Calculations on Ba2MgS2Br2 [I4/mmm] (ε_biax = +1% in the (100) plane) with DFT-PBEsol yield an energy relative to the unstrained cell of 1.401 meV/atom and a mean in-plane stress, positive in tension of 0.775 GPa.
With DFT-PBEsol, we obtain for MgTiIrTl [F-43m] (remark: doubtful) a mean electronic relative permittivity of 24.68 and a long-wavelength refractive index (mean over directions) of 4.968.
Calculations on calcium sulfate [I41/amd] with SG4 yield a theoretical smallest direct gap of 6.011 eV.
Calculations on TaWV2Ge2 [P4mm] with optB88-vdW yield a formation energy of 0.0 eV per atom.
With PET-OMat-S (machine-learned potential), we obtain for RbNbSe3 [Cmc21] (remark: without LO-TO splitting) a highest zone-center phonon of 322 cm⁻¹.
With r²SCAN+SOC, we obtain for Ga3AlPAs3 [P3m1] a theoretical band gap of 1.2 eV.
With DD-PBE0, we obtain for PbSiS2Se2 [C2] a theoretical smallest direct gap of 1.425 eV.
Calculations on YRhNiB2C [I-4m2] with DFT-PBEsol yield a volume of 11 Å³ per atom.